Calculated properties

HfO₄Si (I4₁/amd), (Si_Hf + Si_Hf) complex, in its lowest form at each charge
functional: HSE06
remark: the supercell may bias an open shell's anisotropy; not checked against measurements
change in charged-state formation energy at EF = VBM, q = +1, hydrostatic ΔV/V = -1.5%: 206 meV
change in charged-state formation energy at EF = VBM, q = +1, hydrostatic ΔV/V = +1.5%: -250 meV
ΔE_form (-2% biaxial strain, (001) plane, q = +1, EF at VBM): 48 meV
ΔE_form (+2% biaxial strain, (001) plane, q = +1, EF at VBM): -370 meV
change in defect formation energy at -1% strain under uniaxial stress along [100] for charge state +1, most favorable orientation, Fermi level at the VBM: 25 meV
change in defect formation energy at +1% strain under uniaxial stress along [100] for charge state +1, most favorable orientation, Fermi level at the VBM: -83 meV

intermediate of the gas-phase oxidative addition Ru(acac)2(CO) + HI → RuH(acac)2I(CO), singlet, with both the old and the new bonds; acac: acetylacetonate
functional: ωB97X-D3(BJ)
entropy change from the isolated reactants at 298 K and 1 bar: -143.4 J/(mol K)
Hirshfeld charge of the first reactant fragment: 0.02 e

aqueous Ti(OH)₃-OTi(OH)₃ + HF₂⁻ reaction (Ti–O cleavage, TiO₂ cluster model), no further explicit waters, etchant at 1 mol/L, a path on which the metal first binds the new group
functional: ωB97M-V/SMD//B3LYP-D4
remark: this method missed its lab check; includes the metal's uptake of water; the metal may hold too few waters; with so few waters the separated reactants lie too high, so the etchant seems too reactive; forms with a further bridge, which can be much lower, were left out
relative electronic energy of the product complex (separated reactants set to zero): -102.2 kJ mol⁻¹

aqueous conversion of [Ce(P2O7)(H2O)6]⁻ (square antiprismatic, doublet, ligand bound by 2 phosphoryl O) to [Ce(P2O7)(H2O)5]⁻ (capped octahedral, doublet, ligand bound by 2 phosphoryl O), balanced by liquid water; ligand, in any protonation state: pyrophosphate
functional: LC-ωPBE-D3(BJ)/SMD//B3LYP-D4 with no outer waters
remark: not checked against measurements
standard Gibbs energy change at 25 °C: -2.5 kJ mol⁻¹

Ga-doped ZnSe (F-43m, 6.25% of Zn sites substituted, 1.4×10²¹ cm⁻³), periodic array of neutral dopants, at the undoped r2SCAN lattice, no spin-orbit coupling
functional: LAK on r2SCAN geometries
remark: not checked against measurements; its carriers are neither clearly free nor bound; the conduction band edge is ill-defined
dopant-induced energy shift of the lowest level arising from conduction-band-edge splitting in the majority-spin channel: -0.532 eV
spectral weight of the lowest-energy component of the split conduction band edge Ec for majority-spin electrons: 66 %
doping-induced conduction band edge shift ΔEc for the second split level from the bottom (majority spin): 0.603 eV
SW of the second-lowest conduction-band-edge sublevel, majority spin: 33 %

H2 adsorbed on Al/Cu-terminated η2-CuAl(001) (axes b < c < a)
functional: RPBE//rev-vdW-DF2
remark: the same calculation in rev-vdW-DF2 missed its lab check
adsorption energy (negative values indicate binding): 0.01 eV

amorphous In-Ga oxide (In:Ga = 1:2), Ga atom (bonded to 4 O at 1.84 to 1.89 Å) (the higher in coupling of 2 such), defect-free, quenched sample 4
functional: r2SCAN with semicore states
remark: such values missed their lab check; a learned potential made the glass
⁷¹Ga quadrupolar coupling constant C_Q: 25.1 MHz

elementary step MoO₂Cl₂* → MoOCl₂* + O* on C₂H₅-covered Mo(110) with 3.6 preadsorbed C₂H₅ per nm², 1.12 nm² cell
functional: harmonic transition-state theory on rev-vdW-DF2
remark: this method missed its lab check on clean surfaces' barriers; the layer rearranges into a higher form than its reference, and a lower one may exist; it may split as it lands; may be too fast, as any rise to the separated fragments isn't counted
base-10 logarithm of the forward reaction rate constant in s⁻¹ at 200 °C: 11.6
base-10 logarithm of the forward reaction rate constant in s⁻¹ at 300 °C: 11.7
base-10 logarithm of the forward reaction rate constant in s⁻¹ at 400 °C: 11.9

vanadium silicide VSi₂ (P6₂22), Oᵢ defect, under 1 bar of O2, if no compound forms
functional: r2SCAN
remark: not checked against measurements
base-10 logarithm of the solid solubility of oxygen at 100 °C in atoms per matrix atom: -7.6
base-10 logarithm of the solid solubility of oxygen at 400 °C in atoms per matrix atom: -6.2
base-10 logarithm of the solid solubility of oxygen at 800 °C in atoms per matrix atom: -5.5

tetragonal GeO₂, interstitial Au diffusion, path: the lowest for long-range travel along one line, charge +3
functional: r2SCAN
remark: a rival form or path lies close; not checked against measurements
migration barrier at a hydrostatic volumetric strain of -1.5%: 1.003 eV
migration barrier at a hydrostatic volumetric strain of +1.5%: 0.874 eV
diffusion barrier at -2% equibiaxial strain in the (001) plane: 1.558 eV
diffusion barrier at +2% equibiaxial strain in the (001) plane: 0.167 eV
migration energy at -1% strain under uniaxial stress along [100], most favorable orientation: 1.097 eV
migration energy at +1% strain under uniaxial stress along [100], most favorable orientation: 0.897 eV

α-Al₂O₃, Se_O defect, charge +1, spin 1/2, about C2 symmetry, nucleus: Al with 6 O at 1.85 to 2.04 Å, 4.74 Å from the atom with the most spin, mean of 2 alike
functional: HSE06
remark: this charge is never the stable one
²⁷Al nuclear quadrupole coupling constant (NQCC): 3.15 MHz
η: 0.32
spin density integrated over the atom's Voronoi cell: 0.005 electrons
s-orbital spin population in the atom's PAW sphere: 0.001 electrons
PAW-sphere p spin population of the atom: 0.002 electrons
atomic d spin population ρd (PAW sphere): 0.001 electrons

CHOH on O-precovered Ru(0001) (9.8 O/nm²), 1.02 nm² cell
functional: optB88-vdW//rev-vdW-DF2
remark: the same calculation in rev-vdW-DF2 missed its lab check on clean surfaces; an adsorbed state may be short-lived
change in adsorption energy relative to the clean surface (positive = weaker binding): 0.13 eV

amorphous phase of In-Ga-Zn-O with 1:1:2 cation stoichiometry, O atom (neighbours Zn at 2.02 Å (which has 4 O), Zn at 2.05 Å (4 O), Zn at 2.07 Å (5 O), In at 2.11 Å (5 O); 2.41 Å from the defect) at an O vacancy with one H 4.0 Å away (charge 0; as H on metal; the missing O was bonded to 2 In and 2 Zn; the metals nearest to the vacant site are Ga at 1.8 Å, In at 2.0 Å, Zn at 2.1 Å, Zn at 2.8 Å and Zn at 3.3 Å)
functional: r2SCAN
remark: not checked against measurements; a learned potential made the glass; this form is never the stable one in HSE06
isotropic component of the ¹⁷O hyperfine tensor: -24.5 MHz
smallest-magnitude principal value of the ¹⁷O hyperfine tensor: -14.6 MHz
intermediate-magnitude ¹⁷O A-tensor principal component: -15.0 MHz
¹⁷O HFC tensor principal value of greatest magnitude: -43.8 MHz

MoO₂Br₂* → MoOBr₂* + O* on I-precovered, Si-terminated tetragonal MoSi₂(112) (5.6 I/nm²), 1.24 nm² cell
functional: harmonic transition-state theory on optB88-vdW//rev-vdW-DF2
remark: the same calculation in rev-vdW-DF2 missed its lab check on clean surfaces' barriers; the barrier may be too high, as the path starts above the reactants' lowest state; the surface itself rearranges; the layer rearranges into a higher form than its reference, and a lower one may exist; the search may have missed a lower arrangement of the layer; may be too fast, as any rise to the separated fragments isn't counted
log10 γ (reaction probability per gas-phase collision with the surface, no blocking by the layer, 300 °C): 0.0

monoclinic HfO2 (P21/c), Ta on Hf's site next to Zr on Hf's site, charge 0, spin 1/2, about C1 symmetry, nucleus: Zr with 7 O at 2.04 to 2.28 Å, part of the defect, 3.4 Å from the atom with the most spin
functional: PBEsol on HSE06 geometries
remark: not checked against measurements
CQ(⁹¹Zr): -19.1 MHz

the reaction CH2CHCH2* + O* → CH2CHCH* + OH* on Pt(111)
functional: harmonic transition-state theory on rev-vdW-DF2
remark: this method missed its lab check on barriers
log10 of the forward rate constant in s⁻¹ at 200 °C, per site at unit coverages: -1.1
log10 of the forward rate constant in s⁻¹ at 300 °C, per site at unit coverages: 1.5
log10 of the forward rate constant in s⁻¹ at 400 °C, per site at unit coverages: 3.4
300 °C reverse rate constant per site at unit coverages, log10(k/s⁻¹): 2.6